First-principles data

When a surface Rh atom (bonded to 9 Rh, and to F of the adsorbate; 0.1 Å above the adsorbate-free surface's top heavy atom; one of 3 alike) beside intact adsorbed WF6 on clean Rh(111) (coverage 1.01 × 10¹⁴ cm⁻²) is calculated with r²SCAN ΔSCF on r²SCAN+rVV10 geometries (remark: its lab check passed, but had no case like this), the core-level Rh 3d5/2 binding energy (from the Fermi level, calibrated to one measured line) is 306.98 eV, the core-level Rh 3d5/2 binding-energy shift (relative to the substrate's own line) is -0.24 eV, the initial-state part of the Rh 3d5/2 shift (relative to the substrate's own line) is -0.28 eV and the final-state (screening) part of the Rh 3d5/2 shift (relative to the substrate's own line) is 0.04 eV.